DFT results

Within LDA, HgZnSe2 [P63mc] (remark: without LO-TO splitting) is found to have a highest phonon wavenumber at q = 0 (without LO–TO splitting) of 236 1/cm.

Within rigid-ion Morse (force field), MgZn2O3 [P3m1] (remark: without LO-TO splitting) is found to have a highest phonon wavenumber at q = 0 (without LO–TO splitting) of 684 1/cm.

Cd2MgSe4Zn [R3m] (on the lattice of MgCd2ZnS4) was studied in GGA-PBEsol (remark: without LO-TO splitting), where its highest phonon wavenumber at q = 0 (without LO–TO splitting) equals 364 1/cm.

CGe5Si4Sn2 [P1] was studied in GFN1-xTB (tight binding) (remark: without LO-TO splitting), where its highest phonon wavenumber at q = 0 (without LO–TO splitting) equals 710 1/cm.